DFT results

r2SCAN run on Ba on 4H-SiC(0001) finished: interface energy per unit area = 1.48 J/m2
r2SCAN+rVV10 with HSE06 band edges run on orthorhombic Sr2PdO3(001)/rhombohedral RbHoSe2(0001) heterojunction (remark: 4f levels left out) finished: valence band offset (Sr2PdO3 relative to RbHoSe2) = -1.33 eV, conduction band offset (Sr2PdO3 relative to RbHoSe2) = -1.87 eV